At the optB88-vdW level, the (11-20) surface of PbGeCSi in P3m1 (5.7 Å film) shows a work function of 5.01 eV.